First-principles data

When Zn2Si [P-3m1] is calculated with DFT-PBEsol, the G$_{H}$ is 7.36 GPa, the polycrystalline Young's modulus (Hill) is 21.50 GPa, the Poisson's ratio from the Hill-averaged bulk and shear moduli is 0.461, the longitudinal wave speed c$_{L}$ in a polycrystal is 4.086 km/s, the shear sound speed (polycrystalline) is 1.095 km/s and the Debye characteristic temperature from elastic data is 153.1 K.
When WAu [#67] is calculated with DFT-PBEsol, the lowest zone-center optical phonon frequency (negative if imaginary) is -39.86 cm⁻¹.
We ran BEEF-vdW on trititanium tetranitride (Ti$_{3}$N$_{4}$) [#166] and found that its lowest zone-center optical phonon frequency (negative if imaginary) is -141.3 cm⁻¹.
We ran PBEsol+DMFT on HgMn3STe3 [Amm2] (remark: not the ground state) and found that its largest persistent d-electron local moment in the paramagnet is 4.400 μ_B and its maximum equal-time d-shell moment is 4.449 μ_B.
We ran DFT (r2SCAN) on ordered Mg$_{0.25}$Cd$_{0.25}$Zn$_{0.5}$O [#160] and found that its orientationally averaged effective hole mass (harmonic average) is 0.757 m_e.
We ran DFT (r2SCAN) on ordered Mg$_{0.75}$Zn$_{0.25}$Pt [#139] and found that its average volume per atom is 15 A^3/atom.
When RbH$_{2}$SeI [#51] is calculated with DFT-PBEsol, the average electron effective mass is 0.35 m_e.
When Ti$_{2}$Al [#194] is calculated with DFT-PBEsol (remark: without LO-TO splitting), the top zone-centre optical mode is 359 cm⁻¹.
We ran DFT (r2SCAN) on SrGaAlTe$_{2}$S$_{2}$ [#30] and found that its highest Γ-point phonon frequency of the simulation cell is 443.1 cm⁻¹ and its energy of mixing ΔE$_{mix}$ (reference states: SrGaAlTe$_{4}$ and SrGaAlS$_{4}$, both in space group P4/nbm) is 51.08 meV atom⁻¹.
We ran DFT (r2SCAN) on In4NPAs2 [I-4] and found that its lattice constant a is 5.796 angstrom, its c-axis length is 11.40 angstrom, its mass density is 5.670 g/cm³ and its average nearest-neighbor distance ⟨d$_{NN}$⟩ is 2.357 angstrom.
We ran DFT-PBEsol on PbCd$_{3}$Se$_{4}$ [#121] and found that its bulk modulus B$_{0}$ is 46 GPa.
When PbAl$_{2}$SnO$_{6}$ [#38] is calculated with OFR2, the E$_{form}$ is -2.1 eV atom⁻¹.
When Ti$_{4}$C$_{2}$SbAs [#187] is calculated with LAK, the mean density of states in a window of roughly ±0.2 eV centred on E$_{F}$ is 0.517 states/eV per atom.
We ran r2SCAN+SOC on barium hafnium sulfide (BaHfS$_{3}$) [#167] (remark: doubtful: it includes the strain energy of another functional's geometry) and found that its E$_{form}$ is -2.2 eV atom⁻¹.
When ordered KMg$_{0.5}$Cd$_{0.5}$P [#115] (same cell size and shape as K$_{2}$MgCdAs$_{2}$) is calculated with MS2, the calculated smallest direct gap is 1.182 eV.
When ScYN2 [P2/m] is calculated with DFT (r2SCAN), the average volume per atom is 13 A^3/atom.
We ran AM05 on Sr$_{6}$Ca$_{2}$N$_{4}$Se [#160] (+1.6% equibiaxial strain in (0001), other strain components zero) and found that its calculated E$_{g}$ is 0.5 eV.
We ran r2SCAN+SOC on Zr$_{2}$N [#141] (biaxially strained by +1.5% in the (001) plane) and found that its mean density of states in a window of roughly ±0.2 eV centred on E$_{F}$ is 0.442 states/eV per atom, its strain energy is 8.183 meV atom⁻¹ and its average in-plane stress (tensile positive) is 5.062 GPa.
When CaZrIr2 [P4/mmm] is calculated with PET-OMat-S (machine-learned potential), the lowest zone-center optical phonon frequency (negative if imaginary) is 83.39 cm⁻¹.
We ran DFT (r2SCAN) on HfV2O [Cmmm] and found that its E$_{form}$ is -1.2 eV atom⁻¹.
When LaYPtCu [#38] is calculated with optPBE-vdW, the average volume per atom is 24 A^3/atom.
When rhombohedral BaTiO3 [R3m] (+1.6% biaxial strain in the (0001) plane) is calculated with PBEsol+U (remark: doubtful), the strain energy is 6.837 meV atom⁻¹ and the average in-plane stress (tensile positive) is 5.713 GPa.
When V$_{4}$Mo [#166] is calculated with PET-OMAD-S (machine-learned potential), the bulk modulus B$_{0}$ is 181 GPa.
We ran r2SCAN+SOC on V$_{3}$TaN [#221] and found that its mean density of states in a window of roughly ±0.2 eV centred on E$_{F}$ is 1.028 states/eV per atom.